Computed values

Nb5Co4Ru2Pt (space group Imm2); DFT-LDA (remark: doubtful: it includes the strain energy of another functional's geometry); formation energy -0.21 eV/atom
Ti5Pt3 (space group Cmmm); vdW-DF3-opt2 (remark: doubtful: it includes the strain energy of another functional's geometry); formation energy -0.73 eV/atom
LaPd4In2 (space group I4/mmm); r²SCAN; formation energy -0.76 eV/atom
YScSi (space group I4/mmm); r²SCAN; formation energy -0.75 eV/atom
Ti2Nb3N5 (space group C2/m); mBEEF (remark: doubtful: it includes the strain energy of another functional's geometry); formation energy -1.34 eV/atom
V3WIr4 (space group Imm2); BEEF-vdW; formation energy -0.42 eV/atom
ordered ZrSe0.25S0.75 (space group I4mm); HSE (remark: doubtful: it includes the strain energy of another functional's geometry); formation energy -1.54 eV/atom
Ti5NbCo4 (space group P4/mmm); BEEF-vdW (remark: doubtful: it includes the strain energy of another functional's geometry); formation energy -0.30 eV/atom
Ba8Ga3FeSe4 (space group Cm); r²SCAN; formation energy -1.27 eV/atom
Sr4Al2Ge2BiAs (space group Pm); r²SCAN; formation energy -0.70 eV/atom
Zr2CoGe2 (space group C2/m); SevenNet-0 (machine-learned potential); formation energy -0.76 eV/atom
CaTi2N3 (space group Immm); r²SCAN; formation energy -1.75 eV/atom
Hf6Sb2As (space group P-62m); GGA-PBEsol; formation energy -0.61 eV/atom
RaZnPF (space group P4/nmm); HSE; formation energy -1.93 eV/atom
BaPdSn (space group P2_13); HSE (remark: doubtful: it includes the strain energy of another functional's geometry); formation energy -0.85 eV/atom
VPd (space group P4/mmm); r²SCAN; formation energy -0.20 eV/atom